Within r²SCAN+rVV10, a C atom (in C4H10Ga; bonded to 2 H, C and Ga, and to W of the surface) of reacted GaEt3 (split into C4H10Ga (on W) and C2H5 (on W)) on bare W(110) (coverage 0.88 per nm²) (remark: other products may be lower) is found to have a min. C-H bond distance of 1.10 Å, a C-H bond length (max) of 1.11 Å, a r(C-C) of 1.52 Å, a bonded C–Ga distance of 2.06 Å, an adsorbate–surface C–W bond length of 2.64 Å and a height h above the top non-H atom of the adsorbate-free slab of 2.7 Å. detachment of CH3C(O)CHC(CH2)O from the Ni adatom of Ni(CH3C(O)CHC(CH2)O)* on Ni(111), with CH3C(O)CHC(CH2)O remaining on the surface was studied in harmonic transition-state theory on optB88-vdW//rev-vdW-DF2 (remark: the same calculation in rev-vdW-DF2 missed its lab check on barriers), where its 200 °C forward rate constant, log10(k/s⁻¹) equals 4.2, its 300 °C forward rate constant, log10(k/s⁻¹) equals 5.8, its 400 °C forward rate constant, log10(k/s⁻¹) equals 6.8 and its 300 °C reverse rate constant per site at unit coverages, log10(k/s⁻¹) equals 11.6. Within HSE, N on C's site next to interstitial O in 4H-SiC [P63mc] (4H polytype, charge 0, spin 1/2, on the quasi-cubic site of C, about Cs symmetry, nucleus: N with 4 Si at 1.81 to 1.95 Å, part of the defect, 1.95 Å from the atom with the most spin) (remark: this charge is never the stable one) is found to have a ¹⁴N A-tensor eigenvalue of smallest magnitude of 51.3 MHz, an intermediate-magnitude principal value of the ¹⁴N hyperfine tensor of 51.4 MHz, a ¹⁴N HFC tensor principal value of greatest magnitude of 56.2 MHz and a core contribution to A_iso(¹⁴N) of -0.48 MHz. Within HISS, H_i at the Si3N4/GaN interface for both polarities of GaN (1.8 Å into the amorphous Si3N4 from interface 2, the N face, (000-1), of GaN against Si3N4, bonded to 1 N at charge +1, bonded to 1 Si at charge -1) (remark: one site in one model; the H stays a proton, with its electrons on the stack's own atoms; its depth differs with its charge; the same calculation in HSE06 missed its lab check) is found to have an effective U for charge state 0 of -0.77 eV. Vacancy-trapped carbon in palladium [Fm-3m] (C next to 5 Pd, including the vacancy's formation, C taken from diamond) was studied in RPBE on rescaled r²SCAN geometries (remark: not checked against measurements; run without spin, though r2SCAN would give the crystal moments; a site further from the vacancy may bind it more), where its dissolution energy neglecting zero-point vibrations equals 1.38 eV. one H2 molecule on free-standing monolayer h-BN with a single N vacancy (the relaxed defect's two sides differ, and one is called the upper, dissociated and chemisorbed) was studied in r²SCAN+rVV10 (remark: one such state, which may not be the lowest), where its height of its centre of mass above the sheet's mid-plane equals 0.00 Å, its in-plane distance from the molecule's centre of mass to the defect centre equals 0.38 Å, its Bader charge of the molecule's atoms together equals -1.27 e, its shortest interatomic distance between the molecule's hydrogen and the sheet's boron equals 1.20 Å, its H-H distance between the molecule's formerly bonded atoms equals 2.983 Å and its maximum atomic displacement in the sheet equals 0.58 Å. Within rev-vdW-DF2//r²SCAN+rVV10, the reaction Ru(tmm)(CO)3 → Ru(tmm)(CO)2* + CO* (Ru(tmm)(CO)3 = tricarbonyl(trimethylenemethane)ruthenium) at a full inhibitor layer of thiophene (bound by thiophene → C4H4S*; 2.5 per nm²), less one molecule per cell, on Ru (0001), bare (1.57 nm² cell) (remark: not checked against measurements; from a constrained structure, not a true saddle; the inhibitors move aside, over an unknown barrier; the top may be a constrained point on the way into the layer) is found to have an E_TS relative to the separated reactants of -0.04 eV and a ΔE‡ shift of the TS level by the inhibitor (inhibited − uninhibited, best site on each) of 3.30 eV. Within transition-state theory on rev-vdW-DF2//r²SCAN+rVV10, the reaction O-H* + Ru(EtCp)2 → O-Ru(EtCp)* + EtCpH (Ru(EtCp)2 = bis(ethylcyclopentadienyl)ruthenium) at a full inhibitor layer of (dimethylamino)trimethylsilane (bound by SiMe3(NMe2) + H* → SiC3H9* + C2H7N; 2.8 per nm²), less one molecule per cell, on OH-terminated amorphous SiO2 (4.1 OH nm⁻²) (1.45 nm² cell, gas at 10 Pa) (remark: not checked against measurements; one patch of a glass that a learned potential made; the slab has a lower form; with estimated vibrations) is found to have an Arrhenius parameter E_a for the rate constant from the adsorbed state at 250 °C of 2.53 eV, a log10[k(250 °C)/s⁻¹] for the adsorbed precursor state reacting of -13.3, a log10 of the reverse rate constant in s⁻¹ at 250 °C of 3.1, a k_B T² d ln k_des/dT for the gaseous product at 250 °C of 1.15 eV, a log10 k_des (k_des in s⁻¹) for the gaseous product at 250 °C of 6.6 and a log10 γ (γ = reaction probability per collision) at 250 °C of -26.0. Within PW6B95-D3(BJ)//ωB97X-D3(BJ), the reactant complex of the gas-phase reaction Mo(cyclo[CH2CHCHCHCHCHCH])(CO)2 + Si(NH2)4 → MoH(cyclo[CH2CHCHCHCHCHCH])(NHSi(NH2)3)(CO)2 (singlet; second reactant: a molecular model of an amino group; surface modeled: silicon nitride) (remark: not checked against measurements) is found to have a relative enthalpy ΔH at 298 K (isolated reactants taken as zero) of -126.2 kJ/mol. Within r²SCAN, a Zn atom (bonded to 5 O; 3.91 Å from the defect) at an O vacancy holding one H (charge -1; as H on metal; the missing O was bonded to 1 In and 3 Zn; nearest metals In at 1.4 Å, Zn at 1.8 Å, Zn at 2.1 Å, Zn at 2.7 Å and Zn at 3.3 Å) in amorphous In-Zn-O with In:Zn = 1:3 (remark: not checked against measurements; a learned potential made the glass; it may ionize in a larger cell; metals trap two of the electrons, and in HSE06 such forms are almost never as stable as charge +1; without the cell's charged background, about 0.2 eV higher per unit of positive charge; with the core hole its sign may differ) is found to have a ΔE_B(Zn 1s, initial state) with respect to the pristine-film Zn average of -0.38 eV and a Zn 1s binding energy shift in the initial-state approximation, relative to the same atom without the defect of -0.11 eV. the reaction HCl + V(O)(OH)2(OV(O)(OH)2) → V(O)Cl(OH)2 + V(O)(OH)3 in aqueous solution (undissociated molecules at 1 mol/L in pure water, no explicit solvent) was studied in LC-ωPBE-D3(BJ)/SMD//B3LYP-D4 (remark: checked against only a few measurements), where its change in Gibbs energy on reaction at 25 °C equals -15.0 kJ/mol. Within transition-state theory on RPBE//r²SCAN+rVV10, the reaction SiHCl3(g) → SiHCl2* + Cl* (dissociative adsorption; SiHCl2 goes to the Ge adatom and Cl to the Ge rest atom) at an adatom and the nearest rest atom (bare Ge and bare Ge) on clean Ge(111)-2×2 with adatoms (1.66 nm² cell) (remark: r2SCAN+rVV10 missed its lab check on barriers) is found to have a log10 of the number of barrier crossings per second per free site from the gas at 1 Torr, 300 °C of -11.3, a log10 of the number of barrier crossings per second per free site from the gas at 1 Torr, 400 °C of -9.4 and a log10 of the number of barrier crossings per second per free site from the gas at 1 Torr, 500 °C of -7.9. gaseous TaOCl⁻ (doublet, anion of: chlorooxotantalum) was studied in ωB97M-V//ωB97X-D3(BJ), where its electronic energy of the quartet relative to the doublet equals 0.43 eV. Within binary-encounter-Bethe (BEB) theory on Hartree-Fock orbitals with an ωB97M-V threshold, gaseous Hacnac (name: 4-methylamino-3-penten-2-one) (remark: not checked against measurements) is found to have a Maxwellian electron-impact ionization rate coefficient at T_e = 2 eV of 5.9e-16 m³/s, a Maxwellian electron-impact ionization rate coefficient at T_e = 3 eV of 3.7e-15 m³/s, a Maxwellian electron-impact ionization rate coefficient at T_e = 5 eV of 2.1e-14 m³/s and a Maxwellian electron-impact ionization rate coefficient at T_e = 10 eV of 1.1e-13 m³/s. B-steps, running along a close-packed direction with triangular microfacets, on the (111) surface of nickel disilicide (fluorite structure, unreconstructed, terrace ending in a whole Si-Ni-Si layer, one layer high, from the vicinal (553) surface with terraces 14.3 Å wide, second lowest-energy edge termination in PBEsol at midway chemical potentials, whose least coordinated atom is Ni with 4 neighbours, with 1 fewer Si atom per period than the crystal and its terraces would have) was studied in RPBE on rescaled PBEsol geometries (remark: the same calculation in r2SCAN+rVV10 missed its lab check), where its step-edge formation energy per repeat (Δμ at the centre of the window between the elemental limits) equals 515 meV, its step energy per unit length at chemical potentials midway between the pure-element limits equals 133.0 meV/Å, its formation energy per step period at the chemical potential of elemental nickel equals 281 meV and its formation energy per step period at the chemical potential of elemental silicon equals 749 meV. the half-reaction [Fe(OH)2(H2O)4]⁺(aq) + e⁻ → [Fe(OH)2(H2O)4](aq) was studied in PBE0-D3(BJ)/SMD//B3LYP-D4 with 12 explicit outer waters (remark: the method's mean absolute error on like measurements is 0.19 V), where its standard reduction potential E° versus the standard hydrogen electrode equals 0.27 V. the aqueous cleavage of the Hf-O bond of Hf(OH)3-OY(OH)2(H2O) (a cluster model of doped or mixed HfO2) by HF2⁻ (3 further explicit waters, etchant at 1 mol/L, a path on which the metal first binds the new group) was studied in ωB97M-V/C-PCM//B3LYP-D4 (remark: this method missed its lab check; includes the metal's uptake of water; the metal may hold too few waters; forms with a further bridge, which can be much lower, were left out), where its G(reactant complex) − G(separated reactants) at 25 °C equals -138.1 kJ/mol, its first transition-state free energy referenced to the reactants at infinite separation (hafnium–fluorine bond formation, 25 °C) equals -108.1 kJ/mol, its G(first intermediate) − G(separated reactants) at 25 °C (intermediate with the bond intact and a new non-water group on the metal) equals -203.5 kJ/mol, its Gibbs free energy of the second transition state (H transfer) relative to the separated reactants at 25 °C equals -158.4 kJ/mol, its ΔG(IM2) relative to isolated reactants (bond unbroken, new metal-bound group other than H₂O, T = 25 °C) equals -164.3 kJ/mol and its Gibbs free energy of the product complex relative to the separated reactants at 25 °C equals -223.0 kJ/mol. MoO2Cl adsorbed on Si-terminated Mo3Si(110) was studied in detailed balance with unit sticking on r²SCAN+rVV10//rev-vdW-DF2 (remark: the same calculation in rev-vdW-DF2 missed its lab check on binding energies), where its log10(k_des/s⁻¹) at 200 °C equals -28.4, its log10(k_des/s⁻¹) at 300 °C equals -20.2 and its log10(k_des/s⁻¹) at 400 °C equals -14.5. Within HSE06 on r²SCAN+rVV10 geometries, an isolated slab with 6 metal-atom layers built from bulk ferroelectric Pca21 HfO2 in the (100) orientation (polar axis c, 1×2 cell, bare) (remark: not checked against measurements) is found to have an E_surf (mean of both faces) of 1.53 J/m², an excess energy over the monoclinic bulk crystal (space group P21/c) of 473.5 meV per cation, an energy of the parent bulk crystal relative to the bulk monoclinic (P21/c) phase of 72.4 meV per cation and a magnitude of the vacuum-level step across the film of 0.00 eV. Within r²SCAN+rVV10, an isolated slab with 3 metal-atom layers built from bulk ferroelectric Pca21 ZrO2 in the (111) orientation (polar axis c, with 4 H2O taken up on each face and 1 × (H⁺ taken off on the positive face and H⁺ added on the negative face) per 46 Å² cell) (remark: not checked against measurements) is found to have a surface excess stress parallel to the cell edge of length 7.17 Å (positive values indicate tension) of 0.05 N/m, a surface stress f_⊥ (perpendicular to the 7.17 Å cell edge, positive for tension) of 0.35 N/m and a magnitude of the shear component of the surface stress along the 7.17 Å axis of 0.31 N/m. the gas-phase reaction [La(nPr)3]2 → 2 La(nPr)3 was studied in ωB97M(2)//PBE0-D3(BJ) (remark: not checked against measurements), where its ΔH_diss(298 K) equals 196.2 kJ/mol. gaseous AlMe3(thf)⁺ (doublet, cation of: trimethyl(tetrahydrofuran)aluminium) was studied in ωB97X-D3(BJ), where its highest Hirshfeld spin population among the methyl ligands equals 0.77 and its Hirshfeld spin population on the tetrahydrofuran ligand equals 0.01. near-interfacial V_O defect with one H atom added, a-HfO2 on a-In2O3 (5.4 Å into the amorphous HfO2 from interface 1) was studied in r²SCAN (remark: one site in one model; a nearby site is lower; a lower state of another sort isn't counted; a lower structure may be missing; the passivant doesn't stay bonded at the defect; binding against interstitial H probably comes from the glass's unlike sites, not an attraction; includes a wider rearrangement of the stack; not checked against measurements), where its binding energy versus interstitial H 5.4 Å into amorphous HfO2, positive if bound, E_F at the center of the a-In2O3 band gap equals 1.35 eV. Within detailed balance with unit sticking on rev-vdW-DF2, Al(CH3)2Cp adsorbed on Al/Sc-terminated Al3Sc(111) (remark: this method missed its lab check on binding energies) is found to have a log10(k_des/s⁻¹) at 200 °C of 4.2, a log10(k_des/s⁻¹) at 300 °C of 6.6 and a log10(k_des/s⁻¹) at 400 °C of 8.3.